Calculations on Nb2V2Mo3 in C2/m with r2SCAN yield a plasma frequency of 5.64 eV, an rms Fermi velocity ⟨v_F²⟩^(1/2) of 5.04 ×10⁵ m/s, a bulk resistivity × electron mean free path of 8.54 ×10⁻¹⁶ Ω m², a minimum plasma frequency of 4.81 eV, a max. plasma freq. of 6.83 eV and a product of bulk resistivity and mean free path (ρ0λ) along the optimal axis of 6.11 ×10⁻¹⁶ Ω m².

Calculations on the 193Ir Mössbauer spectrum of NiPtIrO6 in P-31c with r2SCAN yield an Ir isomer shift δ (vs. Ir metal) of 0.44 mm/s.

With r2SCAN, we obtain for C14 ZrAl2 in P63/mmc a V/N of 18 A^3/atom.

Calculations on NaBeScTe3 in Cmcm with r²SCAN shifted to the HSE06 gap + spin-orbit coupling yield a calculated absorption onset relative to the band gap of 0.17 eV, a photon energy hν at the 10 per micron onset of direct absorption of 2.07 eV, an α_dir(589 nm) of 11 per μm and an ideal PCE at 0.5 μm absorber thickness (direct transitions only) of 27.7 %.